elemental silicon, gallium–gallium defect pair (Ga_Si–Ga_Si), charge -1, spin 1/2, about D3d symmetry, nucleus: Si with 4 Si at 2.36 Å, 4.39 Å from the atom with the most spin, mean of 6 alike by DD-PBE0 on HSE06 geometries (remark: the isotropic part lacks core polarization) -> isotropic ²⁹Si hyperfine coupling a 1.62 MHz, axial ²⁹Si hyperfine coupling b (A∥ = a + 2b) -0.23 MHz